homogeneous gas reaction in which In(CH3)3 and Al(C2H5)3 swap ligands to yield In(C2H5)(CH3)2 and Al(C2H5)2(CH3) | r2SCAN-D4//ωB97X-D3(BJ) (remark: not checked against measurements) | enthalpy of reaction at 298 K: -3.1 kJ mol⁻¹
the gas-phase silylation TiF4 + SiHCl3 → Ti(SiCl3)F3 + HF | ωB97M-V//ωB97X-D3(BJ) (remark: not checked against measurements) | enthalpy of reaction at 298 K: 193.0 kJ mol⁻¹ | reaction Gibbs energy ΔrG at 100 °C and 1 bar: 194.5 kJ mol⁻¹ | reaction Gibbs energy ΔrG at 200 °C and 1 bar: 196.2 kJ mol⁻¹ | reaction Gibbs energy ΔrG at 300 °C and 1 bar: 197.9 kJ mol⁻¹ | reaction Gibbs energy ΔrG at 400 °C and 1 bar: 199.6 kJ mol⁻¹
gas-phase reaction Sc(Me-amd)3 → Sc(CH3NC(CH3)NCH2)(Me-amd)2 + H, Me-amd: N,N'-dimethylacetamidinate | PBE0-D3(BJ) (remark: not checked against measurements) | reaction enthalpy at 298 K: 340.3 kJ mol⁻¹ | ΔrS(298 K, 1 bar): 102 J/(mol K)
gas-phase oxidative addition Pt(acac)2 + SiH4 → PtH(SiH3)(acac)2, acac: acetylacetonate | ωB97M-V//ωB97X-D3(BJ) (remark: this method missed its lab check on transition metals' reaction enthalpies) | enthalpy of reaction at 298 K: -31.1 kJ mol⁻¹ | reaction Gibbs energy ΔrG at 100 °C and 1 bar: 13.9 kJ mol⁻¹ | reaction Gibbs energy ΔrG at 200 °C and 1 bar: 26.8 kJ mol⁻¹ | reaction Gibbs energy ΔrG at 300 °C and 1 bar: 39.6 kJ mol⁻¹ | reaction Gibbs energy ΔrG at 400 °C and 1 bar: 52.3 kJ mol⁻¹
gas-phase reaction CH3C(NH)NH2 → CH3CN + NH3 | r2SCAN-D4//PBE0-D3(BJ) (remark: not checked against measurements) | reaction enthalpy at 298 K: 49.2 kJ mol⁻¹
gas-phase reaction Al(N(CH3)2)2(dmap) → Al(N(CH3)2)(dmap) + N(CH3)2, dmap: 1-dimethylamino-2-propoxide | rev-vdW-DF2//PBE0-D3(BJ) (remark: not checked against measurements) | reaction enthalpy at 298 K: 367.1 kJ mol⁻¹
the gas-phase silylation MoCl5 + Si2H6 → Mo(SiH3)Cl4 + SiH3Cl | r2SCAN-D4//ωB97X-D3(BJ) (remark: not checked against measurements) | enthalpy of reaction at 298 K: -33.1 kJ mol⁻¹
gas-phase reaction SiCl(CH3)3 + SiH3N(CH3)2 → SiCl(CH3)2(N(CH3)2) + SiH3CH3 | ωB97M-V//ωB97X-D3(BJ) (remark: not checked against measurements) | enthalpy of reaction at 298 K: -16.0 kJ mol⁻¹ | reaction Gibbs energy ΔrG at 100 °C and 1 bar: -11.6 kJ mol⁻¹ | reaction Gibbs energy ΔrG at 200 °C and 1 bar: -9.9 kJ mol⁻¹ | reaction Gibbs energy ΔrG at 300 °C and 1 bar: -8.2 kJ mol⁻¹ | reaction Gibbs energy ΔrG at 400 °C and 1 bar: -6.4 kJ mol⁻¹